| Compound | Symmetry | System | Method | Calculated smallest direct gap [eV] |
|---|---|---|---|---|
| LuMoO4Br | P-1 | - | optB88-vdW | 1.932 |
| Pb$_3$Mg$_2$BaS$_6$ | C2/m | - | r2SCAN | 1.482 |
| InGaBP3 | P3m1 | +0.5% biaxial strain in the (0001) plane | SCAN | 0.455 |
| PtSeSO$_8$ | Cm | biaxial ε$_∥$ = +1.6%, (010) plane | rVV10 | 1.756 |
| AgScTe$_2$ | P3m1 | - | HSE06 | 1.840 |
| Al$_4$GaPSb$_4$ | R3m | - | HSEsol | 0.752 |
| Al$_6$InN$_7$ | R3m | - | r2SCAN+D3(BJ) | 1.788 |
| indium tantalate | Cmmm | shear strain of +3% between the [010] and [100] directions | PBEsol | 2.513 |